DFT results

formula & symmetry & case & theory & computed energy band gap [eV] \\
\hline
C$_{6}$H$_{7}$N$_{3}$OS & P2$_{1}$/c & 3 GPa & HSE06+D3 & 3.16 \\
K2ZrTiO6 & Cm & +1.6% uniaxial strain along [100] & OFR2 & 2.31 \\
La8Pt2Se2TeS3 & C2/m & -1.5% biaxial strain in the (100) plane & GGA-PBEsol & 0.00 \\
Sn$_{2}$CuNiPd$_{4}$ & Pmmm & - & GGA-PBEsol & 0.00 \\
CuNb$_{2}$Hf & P4/mmm & at the lattice parameters of HfZr$_{2}$Cu & WC & 0.00 \\
Li5AsO5 & C2/m & - & HSE & 4.79 \\
VNO$_{2}$F$_{6}$ & Cmmm & 1 GPa & DD-r2SCANH & 7.62 \\
AgNi$_{2}$S$_{4}$ & P2/m & 3 GPa & mTASK & 0.00 \\
SiP2O7 & P63/m & -2% biaxial strain in the (0001) plane & HSE06@PBE & 8.27 \\
AlGa$_{2}$In$_{4}$P$_{7}$ & R3m & +1% strain along [1$\bar{1}$00], no Poisson relaxation & WC & 0.68 \\
LiLuBaTe$_{3}$ & P2$_{1}$/m & - & r²SCAN & 1.28 \\
ordered In$_{0.5}$Ga$_{0.375}$Al$_{0.125}$As & P$\bar{4}$m2 & - & r2SCAN0 & 1.69 \\